Simulation summary

- 4H-carborundum, Agᵢ center, net spin moment: 1 μB for charge 0, 0 μB for charge -1, metastable defect configuration for charge -1: DD-r2SCAN (remark: one charge is never the lowest (negative U); such barriers missed their lab check, and real ones can be far lower) classical electron capture barrier at charge 0 from the configuration coordinate diagram 0.05 eV, Marcus barrier height for electron trapping at the defect with charge 0 0.03 eV
- boron nitride (BN) (space group F4̄3m), Bi substituting for N at the (111) coherent twin boundary, twinned by rotation, not reflection, net charge 0: r2SCAN (remark: not checked against measurements) segregation energy at the site closest to the fault plane (negative = bound) -0.422 eV, Δγ per 1% of sites (dilute random solution estimate) -5.0 mJ/m²
- a 2-atom Mo cluster on a free monolayer of MoS2, with one top S in 16 missing, lowest flat-lying form: r2SCAN+rVV10 (remark: the flat form isn't level) smallest Mo-Mo separation within the cluster 2.12 Å, shortest bond length to surface S 2.47 Å, net Bader charge of the cluster 0.95 e, Hirshfeld-partitioned net spin moment on the supported cluster 1.0 Bohr magnetons, cluster adhesion energy referenced to the unrelaxed gas-phase cluster in its supported shape (positive means bound) 4.78 eV
- clean (100)-oriented TiN surface, reaction Ru(tmm)(CO)3 → Ru(tmm)(CO)2* + CO* (Ru(tmm)(CO)3 = tricarbonyl(trimethylenemethane)ruthenium) at a full inhibitor layer of hexafluoroacetylacetone (enol) (bound by Hhfac → C5HO2F6* + ½ H2; 2.8 per nm²), supercell area 1.78 nm², p_gas = 10 Pa: transition-state theory on r2SCAN+rVV10 (remark: not checked against measurements; from a constrained structure, not a true saddle; its electronic state is in doubt; the final products' energy is unknown; with estimated vibrations) lg(r_net / s⁻¹) per site, competing pathways excluded, T = 150 °C -40.8, lg(r_net / s⁻¹) per site, competing pathways excluded, T = 250 °C -33.4, lg(r_net / s⁻¹) per site, competing pathways excluded, T = 350 °C -28.4
- pair of neutral Ne and Mn atoms in vacuum, ΔE = E_pair − ΣE_atom, lowest electronic state identified: scalar-relativistic LDA (remark: not checked against measurements) interatomic potential energy U(r) at r = 0.4 Å 1015.6 eV, interatomic potential energy U(r) at r = 0.45 Å 710.6 eV, interatomic potential energy U(r) at r = 0.5 Å 507.0 eV, interatomic potential energy U(r) at r = 0.6 Å 275.7 eV, interatomic potential energy U(r) at r = 0.7 Å 164.0 eV, interatomic potential energy U(r) at r = 0.8 Å 104.7 eV
- gas-phase reaction Rh(C2H4)2Cp → Rh(C2H4)2 + Cp: RPBE//PBE0-D3(BJ) (remark: not checked against measurements) ΔH_rxn at 298 K 262.9 kJ/mol
- Ge-doped tetragonal ZrO₂ (P42/nmc) with 6.25% of the cation sites substituted, εxx = εyy = +1% referred to the polar phase's (001) plane, this phase's own lowest-energy orientation, one SQS realization, Zr₃₀Ge₂O₆₄: r2SCAN+rVV10 (remark: this method missed its lab check; the tetragonal cell is distorted, and is tetragonal only on average) relative energy with respect to the ferroelectric Pca2_1 film -10.9 meV per formula unit
- W_3 supported on β-Si₃N₄ (101̄0) with 4.5 NH₂ per nm² and 4.5 NH per nm², prior to any reaction with the substrate: PBEsol (remark: the same calculation in r2SCAN+rVV10 missed its lab check; may include a change of the surface itself; rests on an intact structure that is metastable against reacting with the surface; the flat form isn't level) energy of the heaped or upright form less the flat-lying form -0.72 eV
- β-gallium sesquioxide (space group C2/m), As_O center, O site with 3 Ga ligands, mean bond length 1.91 Å, net spin moment 1 μB when the charge is 0 and 0 μB when it is -1: DD-r2SCAN (remark: one charge is never the lowest (negative U); the host also self-traps holes; from an extrapolated curve; such barriers missed their lab check, and real ones can be far lower) classical barrier to hole trapping by the defect in charge state -1, from configuration-coordinate curves 1.82 eV
- bond scission of adsorbed SiBr₂CH₃ that gives CH₃* and SiBr₂* on Si-terminated MoSi₂(112) with the tetragonal crystal structure: rev-vdW-DF2 length of the breaking C-Si bond in the transition state 2.17 Å, imaginary frequency of the transition state (magnitude, rigid slab) 279 cm^-1, net Bader charge of the adsorbate at the transition state -0.36 e, E_ZPE(TS) − E_ZPE(IS) -0.06 eV
- the reaction CH3N(C)CH2CCH2* + O* → CH3N(C)CH2CCH* + OH* on Ni(111): rev-vdW-DF2 (remark: this method missed its lab check) ETS − EIS, with the reactants adsorbed separately as the initial state 0.90 eV
- the gas-phase ion-pair formation e⁻ + TiCpF → TiF⁺ + Cp⁻ + e⁻: B2GP-PLYP-D3(BJ)//ωB97X-D3(BJ) (remark: not checked against measurements) thermodynamic threshold energy at 0 K 9.58 eV
- gaseous HF, 10 Pa partial pressure, N₂ buffer gas at 100 Pa: unimolecular rate theory on PBE0-D3(BJ) (remark: the same calculation in ωB97M-V missed its lab check on main-group rates) lg(k_upper / s⁻¹) at 100 °C, one-step unimolecular decomposition, sum over channels -69.4, lg(k_upper / s⁻¹) at 200 °C, one-step unimolecular decomposition, sum over channels -53.3, lg(k_upper / s⁻¹) at 300 °C, one-step unimolecular decomposition, sum over channels -42.8, lg(k_upper / s⁻¹) at 400 °C, one-step unimolecular decomposition, sum over channels -35.4
- P21/c monoclinic phase of ZrO₂ with Y dopants on 6.25% of cation sites and Nb co-dopants on 6.25%, εxx = εyy = 0% referred to the polar phase's (001) plane, this phase's own lowest-energy orientation, one SQS realization, Zr₂₈Y₂Nb₂O₆₄: PBEsol (remark: not checked against measurements) short lattice constant of the pseudocubic cell 5.059 Å, intermediate pseudocubic lattice constant 5.262 Å, longest pseudocubic lattice parameter 5.286 Å
- perovskite SrTiO3 with 4 Ba for Sr in 8 formula units, one quasi-random cell, (001) film at +2% biaxial strain, space group Ama2, pseudocubic axes a ≤ b, single domain at 0 K and fixed strain: r2SCAN+rVV10 with PBEsol's Born charges and ε∞ (remark: this method missed its lab check; for one orientation of the dopants; the cell is polar, so this may be a frozen ferroelectric's response; omits the quantum motion that keeps real SrTiO3 non-polar) cross-plane relative permittivity εr from the D–E chord between ±1 MV/cm 99.1, out-of-plane induced polarization at 1 MV/cm 8.68 μC/cm2, capacitive energy density at 1 MV/cm (E ⊥ film plane) 4.14 J/cm³
- the gas-phase ion-pair formation e⁻ + dmamp → CH2NMe2⁻ + Me2CO⁺ + e⁻, parent molecule: 1-dimethylamino-2-methyl-2-propoxyl radical: r2SCAN-D4//ωB97X-D3(BJ) (remark: not checked against measurements) thermodynamic threshold energy at 0 K 9.60 eV